Calculated properties

HSE06-D3(BJ)//r²SCAN+rVV10 run on a-SiO₂ at a surface coverage of 4.1 OH/nm², reaction O-H* + O-GaCl2* → (O)2GaCl* + HCl (later ligand exchange; following O-H* + GaCl3 → O-GaCl2* + HCl; the grafted Ga is bonded to one O and one OH of the surface), simulation cell of area 1.45 nm² (remark: r2SCAN+rVV10 missed its lab check on barriers; one patch of a glass that a learned potential made) finished: Ea = 1.46 eV
rev-vdW-DF2//r²SCAN+rVV10 run on Ge(111) terminated with one Br per outermost Ge atom, etch step (*Ge)3GeBr + H2O(g) → (*Ge)2GeBr(OH) + *GeH (H2O breaking the Ge-Ge back bond), cell area 1.25 nm² (remark: r2SCAN+rVV10 missed its lab check on barriers) finished: activation energy from the adsorbed state = 2.55 eV, energy of the transition state relative to the isolated reactants = 2.43 eV, reverse barrier = 1.09 eV, max_(i<j) (Ej − Ei) along the reaction path = 2.55 eV
RPBE//r²SCAN+rVV10 run on unpassivated Si(111)-2×2 with adatoms and rest atoms, etch step CHF3(g) → CF2 (on 2 Si) + F (on 1 Si) + H (on 1 Si), with the surface's Si-Si parted (CHF3 breaking its C-F bond), cell area 1.54 nm² (remark: not checked against measurements) finished: activation energy from the adsorbed state = 0.99 eV, energy of the transition state relative to the isolated reactants = 1.06 eV, reverse barrier = 3.23 eV, max_(i<j) (Ej − Ei) along the reaction path = 1.06 eV
ωB97M-V//r²SCAN+rVV10 run on surface-fluorinated bixbyite In₂O₃(111) (F coverage: 3.4 atoms/nm²), ligand transfer F* + Hacac → acac* + HF, which hands acac to a top In atom (originally bonded to 3 O and 3 F), cell area 1.78 nm² (remark: r2SCAN+rVV10 missed its lab check on barriers; a barrierless path may exist; no saddle was found; the barrier may be largely the molecule's release from another site; the ligand ends on another atom; the reagent may bind far more strongly at the surface's O) finished: activation energy from the adsorbed state = 0.63 eV
HSE06-D3(BJ)//r²SCAN+rVV10 run on F/NH-terminated β-Si₃N₄(0001) (6.0 F/nm², 6.0 NH/nm²), etch step (*N)SiF3 + HCl(g) → *NH + SiClF3(g) (HCl breaking the last Si-N back bond; once the site has reacted with 2 HF), in-plane cell area of 1.50 nm² (remark: r2SCAN+rVV10 missed its lab check on barriers) finished: activation energy from the adsorbed state = 1.40 eV, E(TS) − E(separated reactants) = 1.11 eV, Ea,rev (from adsorbed products) = 1.69 eV
rev-vdW-DF2//r²SCAN+rVV10 run on adsorbate-free InP(110), etch step *InBr + Br2(g) → *InBr-Br + Br (on 1 P), where Br is shared with In (Br2 splitting its Br-Br bond; once the site has reacted with 1 Br2), cell area 1.47 nm² (remark: not checked against measurements; a higher saddle may lie on the way; a lower path may exist; the saddle covers only a later part of the step) finished: ΔE‡ relative to the initial state = 0.50 eV, energy of the transition state relative to the isolated reactants = -1.67 eV
ωB97M-V//r²SCAN+rVV10 run on otherwise clean GaSb(110), reaction CH3* + H* → CH4(g) (recombinative desorption) at two top atoms that face each other across a trough (Ga-CH3 and Sb-H), 1.58 nm² cell (remark: r2SCAN+rVV10 missed its lab check on barriers) finished: Ea = 1.42 eV, Ea,rev (from adsorbed products) = 2.34 eV
RPBE//r²SCAN+rVV10 run on clean GaAs(111)B-2×2, reaction H2O(g) → OH* + H* (dissociative adsorption) at two atoms of one trimer (bare As and bare As), 1.66 nm² cell (remark: r2SCAN+rVV10 missed its lab check on barriers) finished: activation energy from the adsorbed state = 2.35 eV, apparent activation energy (TS relative to the separated reactants) = 2.42 eV, ΔE‡_overall, largest rise from any state to a subsequent one = 2.42 eV
HSE06-D3(BJ)//r²SCAN+rVV10 run on hydroxyl-covered α-Al₂O₃(0001) surface bearing 15.3 bridging OH groups nm⁻², reaction O-H* + [Cu(iPr-amd)]2 → O-Cu2(iPr-amd)* + HiPr-amd (first ligand exchange; iPr-amd = N,N'-diisopropylacetamidinato), surface supercell of 1.37 nm² (remark: r2SCAN+rVV10 missed its lab check on barriers) finished: activation energy from the adsorbed state = 1.61 eV, apparent activation energy (TS relative to the separated reactants) = -0.32 eV, Ea,rev (from adsorbed products) = 0.42 eV, max(Ej − Ei) over all states i and later states j of the reaction path, including the desorbed state = 1.72 eV
r²SCAN+rVV10 run on hydroxylated m-ZrO₂(1̄11) with 4.5 bridging OH per nm², reaction O-H* + Sn(NMe2)4 → O-Sn(NMe2)3* + HNMe2 (first ligand exchange), simulation cell of area 1.33 nm² (remark: this method missed its lab check on barriers) finished: activation energy from the adsorbed state = 0.12 eV, ΔE‡ relative to separated reactants = -2.17 eV, activation barrier for the reverse reaction, starting from the adsorbed products = 0.17 eV
r²SCAN+rVV10 run on (100)-oriented Si₀.₅Ge₀.₅ with every surface dimer passivated as Si–OH and Ge–H, on alternate sides of the dimer row, etch step (*GeH)(*Si)2Si(OH) + HF(g) + H2O(g) → (*GeH)(*Si)2SiF + H2O(g) + H2O(g) (HF replacing OH, with H2O as the proton's relay), target Si bound before the step to O at 1.66 Å, Ge at 2.47 Å and two Si neighbours at 2.35 and 2.36 Å, 1.66 Å bond severed, in-plane cell area 1.22 nm² (remark: this method missed its lab check on barriers; one random arrangement of the alloy; the saddle covers only part of the step) finished: activation energy from the adsorbed state = 0.63 eV, E(TS) − E(separated reactants) = -0.76 eV, Ea,rev (from adsorbed products) = 0.56 eV, max(E_later − E_earlier) over all pairs of states on the reaction pathway, desorption included = 1.00 eV
r²SCAN+rVV10 run on Hf₂Si₂O₅N₂ glass, reaction Si-O + HBr → Si-Br + H-O of one molecule with one Si-O bond, at one 1.6 Å bond picked for a low transition state and for a low product, with the attacked Si bonded to 3 O and 1 N, and the leaving O to 1 Si and 1 Hf at an angle of 137° to the bond (remark: barely checked against measurements; a learned potential made the glass; other bonds change too; probably about 0.2 eV too low, to judge by coupled cluster on molecules; the search is unsure in glasses with a metal; the highest of 2 saddles; includes the molecule's move from another atom, where it may react more easily; the attacked bond doesn't fully break) finished: barrier to reaction from the molecule's energetically most favourable state beside the bond = 0.41 eV
rev-vdW-DF2//r²SCAN+rVV10 run on clean InAs(001) β2(2×4), reaction PH3(g) → PH2* + H* (dissociative adsorption; PH2 goes to the In atom and H to the As atom) at a threefold atom at the trench's edge and the dimer atom that it bears (bare In and bare As), surface supercell of 2.96 nm² (remark: r2SCAN+rVV10 missed its lab check on barriers) finished: activation energy from the adsorbed state = 1.16 eV, apparent activation energy (TS relative to the separated reactants) = 0.63 eV, reverse barrier = 1.04 eV
rev-vdW-DF2//r²SCAN+rVV10 run on (100)-oriented LiF surface, ligand transfer F* + Al(CH3)2(OCH3) → OCH3* + AlF(CH3)2, which hands OCH3 to a top Li atom (originally bonded to 5 F), cell area 1.18 nm² (remark: r2SCAN+rVV10 missed its lab check on barriers; a lower path may exist) finished: activation energy from the adsorbed state = 1.36 eV, energy of the transition state relative to the isolated reactants = 0.09 eV, reverse activation barrier relative to the adsorbed products = 0.77 eV, largest cumulative energy rise from any state to a later one on the reaction and desorption pathway = 1.71 eV